{"compound": "intermetallic NiAl", "space_group": "Pm-3m, No. 221", "system": "unsupported (111) film with a thickness of 0.74 nm, made, 9-atomic-layer slab, Al termination on both surfaces, ordered F overlayer adsorbed on the upper one at a coverage of 7.1 atoms/nm², 300 K, current ∥ [10-1], atomic-sphere projection", "method": "r²SCAN", "share of the ballistic conductance (layer 6 from the top, Ni) [%]": 25.9, "share of the ballistic conductance (layer 7 from the top, Al) [%]": 2.6, "share of the ballistic conductance (layer 8 from the top, Ni) [%]": 19.2, "share of the ballistic conductance (layer 9 from the top, Al) [%]": 3.9}